Computed values

compound	system	theory	calculated Eg (direct) [eV]
rutile-type calcium bromide	at 3 GPa	DFT (PBEsol)	4.305